| Formula | Space group | Case | Method | Remark | Result |
|---|---|---|---|---|---|
| wurtzite GaN with Sc on 41.7% of the cation sites | - | (0001) film at -1% biaxial strain, one quasi-random Ga28Sc20N48 cell, uniform polarization reversal through the layered hexagonal structure | r²SCAN+rVV10 | - | ½ΔP on switching, c-axis component 117.1 μC/cm2; mean anion displacement between the two polarization states, relative to the cations 1.211 angstrom; path-averaged dynamical charge of the anion -2.99 e |
| hydrogen abstraction from NH3* by acac*, yielding NH2* and Hacac*, on Mo(111) | - | Hacac: acetylacetone (enol), acac: acetylacetonate | optB88-vdW//rev-vdW-DF2 | the same calculation in rev-vdW-DF2 missed its lab check | activation barrier with respect to the separately adsorbed reactants 1.09 eV |
| [In(C2O4)(OH)(H2O)3](aq) | - | octahedral, singlet, ligand bound by 2 carboxyl O; ligand, in any protonation state: oxalate | B3LYP-D4/C-PCM with 12 explicit outer waters | a structure keeps a stray imaginary mode | average In–O bond distance for coordinated carboxy groups 2.193 angstrom; average indium–hydroxide bond distance 2.092 angstrom; average indium–water bond length 2.230 angstrom; total number of HBs donated to the outer solvating waters 6; number of hydrogen bonds accepted from outer-sphere water molecules 4 |
| amorphous Al2O3 with 7.2 OH/nm² | - | reaction O-H* + SiH3(nBu) → O-SiH2(nBu)* + H2 (SiH3(nBu) = butylsilane), A = 1.11 nm² per cell | ωB97M-V//r²SCAN+rVV10 | r2SCAN+rVV10 missed its lab check on barriers; a higher saddle may lie on the way; includes a surface proton's move; one patch of a glass that a learned potential made; the slab has a lower form | Ea from the adsorbed state 1.11 eV |
| 4H-SiC | P63mc | Nb on C's site, 4H polytype, quasi-cubic (k) C site, charge +2, 1 unpaired electron, Nb relaxed off the site | DFT-r2SCAN | - | on-site IFC of Nb (softest axis) 16.6 eV/Å²; middle eigenvalue of the on-site force-constant matrix of Nb 21.3 eV/Å²; on-site spring constant k_max of niobium in the direction of greatest stiffness 35.2 eV/Å² |
| bixbyite In2O3 | Ia-3 | Al on In's site, charge +1, spin 1/2, on the In site with 6 O at a mean 2.19 Å, about C2 symmetry, nucleus: O with 1 Al at 1.93 Å and 2 In at 2.33 to 2.34 Å, with the most spin, mean of 2 alike | PBEsol on HSE06 geometries | - | isotropic ¹⁷O hyperfine constant A_iso -39.4 MHz; oxygen-17 anisotropic hyperfine constant b, defined by A∥ = a + 2b -63.5 MHz; quadrupolar coupling constant χ of oxygen-17 -5.86 MHz; spin density integrated over the atom's Voronoi cell 0.416 electrons |
| amorphous SiO2 with 4.1 OH groups/nm² | - | surface O atom (bonded to H and Si, and to Hf of the adsorbate; 0.3 Å below the adsorbate-free surface's top heavy atom) beside the adsorbed product of the step O-H* + O-Hf(OMe)3* → (O)2Hf(OMe)2* + MeOH (earlier: Hf(OMe)4 monomer binds at O-H and loses OMe as MeOH), adsorbed at an areal density of 0.69/nm² | r²SCAN+rVV10 | one small patch, and a learned potential made the glass; the surface is metastable, as it has a lower form; the product may have lower forms | d_O-H 0.97 angstrom; d_O-Si 1.68 angstrom; O–Hf bond length to the adsorbate 2.40 angstrom |
| wurtzite-structure GaN with 16.7% of its cation sites occupied by B | - | uniform switching path through layered-hexagonal, (0001) film, ε_biax = +2%, one quasirandom Ga40B8N48 cell | r²SCAN+rVV10 | not checked against measurements | ferroelectric switching barrier 382.1 meV per formula unit; total energy change on polarization reversal with the dopant configuration frozen 3.9 meV per formula unit |
| zinc-blende GaAs | F-43m | Sn on Ga's site, in its lowest form at each charge | DD-r²SCAN | - | isotropic elastic dipole in charge state +1 with the Fermi level at the VBM (positive for lattice expansion) 5.7 eV |
| amorphous HfO2 with 6.7 OH/nm² | - | reaction HfCpCl3 → Hf(C5H5)Cl2* + Cl* (HfCpCl3 = trichloro(cyclopentadienyl)hafnium), A = 1.19 nm² per cell | r²SCAN+rVV10 | one patch of a glass that a learned potential made | d_Hf-O (new bond, product state) 2.04 angstrom; d_Cl-Hf (new bond, product state) 2.60 angstrom |
| H-terminated Si(111) with one H per top-layer Si atom | - | etch step (*Si)GeH2F + HF(g) → *SiH + GeH2F2(g) (HF breaking the last Ge-Si back bond), surface area of 1.15 nm² per cell | ωB97M-V//r²SCAN+rVV10 with a CCSD(T) cluster correction | r2SCAN+rVV10 missed its lab check on barriers | intrinsic activation energy (relative to the adsorbed reactant) 2.15 eV; ΔETS (relative to the separated reactants) 1.77 eV; reverse barrier from the adsorbed products 2.05 eV |
| wurtzite AlN | P63mc | Ga on Al's site, in its lowest form at each charge | DFT-HSE06 | not checked against measurements | lowest principal value of the force dipole tensor at defect charge q = 0 (positive when it dilates the crystal) 2.3 eV; P2 (q = 0), elastic dipole tensor eigenvalue with P1 ≤ P2 ≤ P3 (positive for expansion) 2.3 eV; elastic dipole tensor, max. principal value (q = 0, > 0 for expansion) 3.2 eV |
| BuNH2 adsorbed on bare Co(0001) | - | molecular adsorbate, areal density 1.19 nm⁻² | rev-vdW-DF2 | the same calculation in r2SCAN+rVV10 missed its lab check | adsorption energy, negative when adsorption is favourable -1.29 eV |
| Th at the Ir(111)/β-Si3N4(0001) coincidence interface | - | one solute per 1.60 nm² of interface, lattice-matched at 25:3 surface cells with a 30° twist, mismatch strain of 3.2% and 3.2% taken up by Si3N4 | DFT-PBEsol | not checked against measurements; an idealized interface, with no sites tried inside the Si3N4 | segregation energy at the most stable site, relative to a substitutional site in bulk Ir (negative = favorable segregation) -5.61 eV |
| antipolar orthorhombic (Pbca) Hf0.5Zr0.5O2 with Ga on 3.12% of the cation sites and F on 1.56% of the anion sites | - | stress-free, one quasi-random Zr16Hf15GaO63F cell | DFT-r2SCAN | not checked against measurements | energy difference from the polar Pca2_1 phase, E − E(Pca2_1) -7.6 meV per formula unit |
| a-Si3N4 with an areal density of 4.3 per nm² for NH2 and 4.3 per nm² for NH | - | reaction N-H* + Hf(NMe2)4 → N-Hf(NMe2)3* + HNMe2 (Hf(NMe2)4 = tetrakis(dimethylamido)hafnium) at a full inhibitor layer of pivalic acid (bound by tBuCOOH + NH2* → C5H9O2* + NH3; 3.4 per nm²), A = 1.16 nm² per cell | optB88-vdW//r²SCAN+rVV10 | not checked against measurements; from a constrained structure, not a true saddle; its edge-sharing tetrahedra may be unusually reactive; one patch of a glass that a learned potential made; the slab has a lower form | saddle-point energy relative to the isolated reactants 8.90 eV; Ea from the adsorbed state 9.78 eV; increase in TS energy caused by the inhibitor, relative to the uninhibited surface, each at its best site 9.83 eV |